DFT results

hybrid DFT (HSE06) run on CsInBr3 (Fm-3m), (110) surface, 12.1 Å film finished: ⟨d_NN⟩ = 2.957 Å, film thickness t from the outermost nuclear positions = 11.63 Å, separation of the closest pair of atoms = 2.595 Å
DFT (r2SCAN) run on FeCo8 (I4/mmm), (100) surface, 14.8 Å film finished: vacuum work function = 4.43 eV
r2SCAN+rVV10 run on AlB2-type MgB2 (#191) finished: density of states within about 0.2 eV of the Fermi energy = 0.218 states/eV per atom, average v_F = 8.750 10⁵ m/s
hybrid DFT (HSE06) run on Nb2Ru2C3 (#2) finished: mean atomic volume = 11.7 Å3/atom
PET-OMat-S (machine-learned potential) run on Cd6Te3S2Se (#8) finished: Hill shear modulus = 14.16 GPa, E_VRH = 38.11 GPa, highest zone-center phonon frequency of the computed cell = 251.8 cm-1, formation energy referenced to the Cm phases of Cd6S5Se and Cd6Te5Se = 17.35 meV per atom, polycrystalline Poisson's ratio ν (Hill average) = 0.345, polycrystalline longitudinal elastic wave velocity v_l = 3.376 km/s
GLLB-SC run on PdGeS2Se (#12) finished: reciprocal of the direction-averaged inverse hole effective mass = 1.010 m_e
DFT (PBEsol) run on Co4Ir (#139), neutral Co vacancy (V_Co) (next to 12 Co), supercell of 25 atoms, under cobalt-rich conditions finished: energy of formation = 1.99 eV
DFT (PBEsol) run on Al6Ag3TaTi2 (#107), neutral Ta-on-Ag antisite (Ta_Ag) (next to 6 Ag, 2 Al and 4 Ti), 48-atom cell, μ_i = μ_i(pure element) finished: energy of formation = 0.76 eV